Simulation summary

With AM05, we obtain for AlPd<sub>2</sub>Sr [P6<sub>3</sub>/mmc, hexagonal] an E<sub>form</sub> of -0.7 eV atom⁻¹.